Computed values

Task: estimate the r2SCAN on r2SCAN+rVV10 geometries result for a N-site vacancy defect within a 180° ferroelectric domain wall lying in the (21-30) plane of wurtzite AlN (wall: IDB*, kink spacing: 2½ cells, step: motion of these kinks, biaxial strain normal to polar axis: +2%, defect charge: +1, wall area per defect: 82 Å²) (remark: not checked against measurements; uncorrected for its images' field, which can attract the wall).
Answer: domain-wall step barrier through the defect, easier direction 0.538 eV, E_a for the wall step through the defect, harder direction 0.539 eV, overall energy barrier for the domain wall to pass the defect, easier direction 1.029 eV and overall barrier to wall passage through the defect, higher-barrier direction 1.060 eV

Task: estimate the PBEsol on r2SCAN+rVV10 geometries result for polar orthorhombic Pca2₁ HfO2 with an O vacancy at the 180° domain wall on (010) (3-coordinate O site, defect at (0.25, 0.75, 0.25) of the nonpolar prototype cell, charge state +2, one per 53 Å² of a Pbca-type wall that reverses the tetragonal pattern, keeps polar-layer registry and moves with O crossing the cation plane) (remark: not checked against measurements; uncorrected for its images' field, which can attract the wall).
Answer: domain-wall step barrier through the defect, easier direction 0.953 eV, E_a for the wall step through the defect, harder direction 1.041 eV, overall energy barrier for the domain wall to pass the defect, easier direction 1.086 eV and overall barrier to wall passage through the defect, higher-barrier direction 1.086 eV

Task: estimate the r2SCAN on r2SCAN+rVV10 geometries result for Si substituting for Al at the 180° domain wall on (21-30) in wurtzite AlN (wall: IDB*, kink spacing: 2½ cells, step: motion of these kinks, biaxial strain normal to polar axis: +4%, defect charge: +1, wall area per defect: 83 Å²) (remark: not checked against measurements; uncorrected for its images' field, which can attract the wall).
Answer: domain-wall step barrier through the defect, easier direction 1.251 eV, E_a for the wall step through the defect, harder direction 1.252 eV, overall energy barrier for the domain wall to pass the defect, easier direction 1.299 eV and overall barrier to wall passage through the defect, higher-barrier direction 1.351 eV

Task: estimate the r2SCAN on r2SCAN+rVV10 geometries result for nitrogen substituted on the oxygen site at the 180° domain wall on (010) in ferroelectric Pca2_1 HfO2 (with the tetragonal pattern reversed and the polar layers in register, which is locally Pbca, charge -1, defect at (0.25, 0.75, 0.25) of the non-polar parent's cell, 3-fold O site, one defect per 53 Å² of wall, wall moving with oxygen staying in its cation tetrahedron) (remark: not checked against measurements; uncorrected for its images' field, which can attract the wall).
Answer: domain-wall step barrier through the defect, easier direction 1.942 eV, E_a for the wall step through the defect, harder direction 1.994 eV, overall energy barrier for the domain wall to pass the defect, easier direction 2.254 eV and overall barrier to wall passage through the defect, higher-barrier direction 2.302 eV

Q: What does HSE06 on r2SCAN+rVV10 geometries give for a vacancy of O at the 180° domain wall on (100) in polar orthorhombic (Pca21) Hf0.5Zr0.5O2 (with the tetragonal pattern reversed and the polar layers in register, cations ordered in planes that alternate along c, charge 0, defect at (0.25, 0.25, 0.25) of the non-polar parent's cell, 4-fold O site, one defect per 51 Å² of wall, wall moving with oxygen crossing the cation plane) (remark: not checked against measurements)?
A: The domain-wall step barrier through the defect, easier direction is 0.054 eV, the E_a for the wall step through the defect, harder direction is 0.196 eV, the overall energy barrier for the domain wall to pass the defect, easier direction is 0.212 eV, the overall barrier to wall passage through the defect, higher-barrier direction is 0.231 eV and the domain-wall propagation barrier in the absence of the defect, at equal wall area is 0.106 eV.

Q: What does PBEsol on r2SCAN+rVV10 geometries give for a vacancy of Ba paired with a vacancy of O at the 180° domain wall on (100) in tetragonal BaTiO3 (with a and b clamped to SrTiO3, charge 0, defect at (0, 0, 0) and (-0.5, -0.5, 0) of the non-polar parent's cell, one defect per 65 Å² of wall, wall moving held flat) (remark: not checked against measurements; the defect partly reverses its neighbours)?
A: The domain-wall step barrier through the defect, easier direction is 0.181 eV, the E_a for the wall step through the defect, harder direction is 0.193 eV, the overall energy barrier for the domain wall to pass the defect, easier direction is 0.363 eV and the overall barrier to wall passage through the defect, higher-barrier direction is 0.393 eV.

Q: What does LDA on r2SCAN+rVV10 geometries give for La in place of Hf paired with a vacancy of O at the 180° domain wall on (010) in polar orthorhombic (Pca21) HfO2 (with the tetragonal pattern reversed and the polar layers in register, which is locally Pbca, charge +1, defect at (0, 0, 0) and (-0.25, -0.25, -0.25) of the non-polar parent's cell, 3-fold O site, one defect per 53 Å² of wall, wall moving with oxygen crossing the cation plane) (remark: not checked against measurements; the defect changes its form as the wall passes; a layer can be half reversed, so the wall's places are only nominal; uncorrected for its images' field, which can attract the wall)?
A: The domain-wall step barrier through the defect, easier direction is 0.634 eV, the E_a for the wall step through the defect, harder direction is 1.777 eV, the overall energy barrier for the domain wall to pass the defect, easier direction is 0.929 eV and the overall barrier to wall passage through the defect, higher-barrier direction is 2.076 eV.

Task: estimate the PBEsol on r2SCAN+rVV10 geometries result for the Ta_Li point defect in R3c LiTaO3, located at the 180° domain wall with wall plane (11-20) (Y wall, defect charge +4, fractional position (0.25, 0.25, 0.25) in the non-polar parent's rhombohedral cell, areal density one defect per 81 Å²) (remark: not checked against measurements; the periodic cell distorts the wall's potential step; uncorrected for its images' field, which can attract the wall).
Answer: domain-wall step barrier through the defect, easier direction 1.105 eV, E_a for the wall step through the defect, harder direction 1.123 eV, overall energy barrier for the domain wall to pass the defect, easier direction 1.134 eV and overall barrier to wall passage through the defect, higher-barrier direction 1.167 eV

Q: What does PBEsol on r2SCAN+rVV10 geometries give for Lu substituting for Al at the 180° domain wall on (11-20) in wurtzite AlN (armchair IDB with a defect of charge 0 per 107 Å² of wall, coherent flat-wall migration) (remark: not checked against measurements)?
A: The domain-wall step barrier through the defect, easier direction is 1.700 eV, the E_a for the wall step through the defect, harder direction is 1.700 eV, the overall energy barrier for the domain wall to pass the defect, easier direction is 1.943 eV, the overall barrier to wall passage through the defect, higher-barrier direction is 1.943 eV and the domain-wall propagation barrier in the absence of the defect, at equal wall area is 1.873 eV.

Task: estimate the r2SCAN+rVV10 result for a proton bound to O at the 180° domain wall on (100) in tetragonal BaTiO3 (biaxially clamped to SrTiO3 along a and b, defect charge state +1, located at (0.5, 0.5, 0) of the paraelectric parent cell, periodic wall area 65 Å² per defect, wall moved without bending) (remark: not checked against measurements; uncorrected for its images' field, which can attract the wall).
Answer: domain-wall step barrier through the defect, easier direction 0.166 eV, E_a for the wall step through the defect, harder direction 0.172 eV, overall energy barrier for the domain wall to pass the defect, easier direction 0.326 eV and overall barrier to wall passage through the defect, higher-barrier direction 0.327 eV

Task: estimate the LDA on r2SCAN+rVV10 geometries result for strontium substituted on the hafnium site at the 180° domain wall on (100) in ferroelectric Pca2_1 Hf0.5Zr0.5O2 (with the tetragonal pattern reversed and the polar layers in register, cations ordered in planes that alternate along c, charge -2, defect at (0, 0, 0) of the non-polar parent's cell, one defect per 51 Å² of wall, wall moving with oxygen crossing the cation plane) (remark: not checked against measurements; uncorrected for its images' field, which can attract the wall).
Answer: domain-wall step barrier through the defect, easier direction 0.060 eV, E_a for the wall step through the defect, harder direction 0.279 eV, overall energy barrier for the domain wall to pass the defect, easier direction 0.463 eV and overall barrier to wall passage through the defect, higher-barrier direction 0.510 eV

Q: What does HSE06 on r2SCAN+rVV10 geometries give for B in place of Al at the 180° domain wall on (21-30) in wurtzite AlN (an IDB* with a kink every 2½ cells, whose step moves those kinks, at +4% biaxial strain across the polar axis, charge 0, one defect per 83 Å² of wall) (remark: not checked against measurements)?
A: The domain-wall step barrier through the defect, easier direction is 0.680 eV, the E_a for the wall step through the defect, harder direction is 0.713 eV, the overall energy barrier for the domain wall to pass the defect, easier direction is 0.868 eV, the overall barrier to wall passage through the defect, higher-barrier direction is 0.869 eV and the domain-wall propagation barrier in the absence of the defect, at equal wall area is 0.654 eV.

Q: What does HSE06 on r2SCAN+rVV10 geometries give for gadolinium substituted on the hafnium site at the 180° domain wall on (010) in ferroelectric Pca2_1 HfO2 (with the tetragonal pattern reversed and the polar layers in register, which is locally Pbca, charge -1, defect at (0, 0, 0) of the non-polar parent's cell, one defect per 53 Å² of wall, wall moving with oxygen staying in its cation tetrahedron) (remark: not checked against measurements; uncorrected for its images' field, which can attract the wall)?
A: The domain-wall step barrier through the defect, easier direction is 1.786 eV, the E_a for the wall step through the defect, harder direction is 1.824 eV, the overall energy barrier for the domain wall to pass the defect, easier direction is 2.117 eV and the overall barrier to wall passage through the defect, higher-barrier direction is 2.165 eV.

Task: estimate the HSE06 on r2SCAN+rVV10 geometries result for S substituting for N at the 180° domain wall on (10-10) in wurtzite AlN (IDB* zigzag inversion boundary, net charge +1 on the defect, defect density on the wall 1 per 93 Å², wall moving as a whole flat front) (remark: not checked against measurements; uncorrected for its images' field, which can attract the wall).
Answer: domain-wall step barrier through the defect, easier direction 3.428 eV, E_a for the wall step through the defect, harder direction 3.602 eV, overall energy barrier for the domain wall to pass the defect, easier direction 3.670 eV and overall barrier to wall passage through the defect, higher-barrier direction 3.747 eV

Task: estimate the PBEsol on r2SCAN+rVV10 geometries result for Sc in place of Al at the 180° domain wall on (10-10) in wurtzite AlN (the zigzag inversion boundary IDB*, at +4% biaxial strain across the polar axis, charge 0, one defect per 94 Å² of wall, wall moving held flat) (remark: not checked against measurements).
Answer: domain-wall step barrier through the defect, easier direction 1.623 eV, E_a for the wall step through the defect, harder direction 1.791 eV, overall energy barrier for the domain wall to pass the defect, easier direction 1.926 eV, overall barrier to wall passage through the defect, higher-barrier direction 1.932 eV and domain-wall propagation barrier in the absence of the defect, at equal wall area 1.765 eV

Q: What does LDA on r2SCAN+rVV10 geometries give for tantalum substituted on the hafnium site at the 180° domain wall on (010) in ferroelectric Pca2_1 HfO2 (defect at (0, 0, 0) of the nonpolar prototype cell, charge state +1, one per 53 Å² of a wall that preserves the tetragonal pattern and polar-layer registry and moves with each O staying in its cation tetrahedron) (remark: not checked against measurements; uncorrected for its images' field, which can attract the wall)?
A: The domain-wall step barrier through the defect, easier direction is 0.380 eV, the E_a for the wall step through the defect, harder direction is 0.400 eV, the overall energy barrier for the domain wall to pass the defect, easier direction is 0.380 eV and the overall barrier to wall passage through the defect, higher-barrier direction is 0.400 eV.

Task: estimate the HSE06 on r2SCAN+rVV10 geometries result for Hf substituting for Al at the 180° domain wall on (10-10) in wurtzite AlN (IDB* (zigzag), biaxial (0001) strain of -2%, defect charge state +1, areal density on the wall 1/(92 Å²), wall motion with no bowing or kinks allowed) (remark: not checked against measurements; uncorrected for its images' field, which can attract the wall).
Answer: domain-wall step barrier through the defect, easier direction 3.446 eV, E_a for the wall step through the defect, harder direction 3.573 eV, overall energy barrier for the domain wall to pass the defect, easier direction 3.831 eV and overall barrier to wall passage through the defect, higher-barrier direction 3.838 eV

Q: What does r2SCAN on r2SCAN+rVV10 geometries give for V_Al–O_N at the 180° (10-10) DW in w-AlN (IDB* zigzag wall, q = -2, defect sites (0.333, 0.667, 0) and (0.333, 0.667, -0.5) in the paraelectric reference cell, 93 Å² of wall per defect, wall kept planar as it moves) (remark: not checked against measurements; the defect partly reverses its neighbours; uncorrected for its images' field, which can attract the wall)?
A: The domain-wall step barrier through the defect, easier direction is 1.815 eV, the E_a for the wall step through the defect, harder direction is 2.285 eV, the overall energy barrier for the domain wall to pass the defect, easier direction is 3.454 eV and the overall barrier to wall passage through the defect, higher-barrier direction is 4.285 eV.

Q: What does PBEsol on r2SCAN+rVV10 geometries give for yttrium substituted on the zirconium site at the 180° domain wall on (100) in ferroelectric Pca2_1 ZrO2 (defect at (0, 0, 0) of the nonpolar prototype cell, charge state -1, one per 51 Å² of a wall that preserves the tetragonal pattern and polar-layer registry and moves with each O staying in its cation tetrahedron) (remark: not checked against measurements; the fixed cell favours places midway through a step; depends on the cell's width; uncorrected for its images' field, which can attract the wall)?
A: The domain-wall step barrier through the defect, easier direction is 0.037 eV, the E_a for the wall step through the defect, harder direction is 0.043 eV, the overall energy barrier for the domain wall to pass the defect, easier direction is 0.253 eV and the overall barrier to wall passage through the defect, higher-barrier direction is 0.257 eV.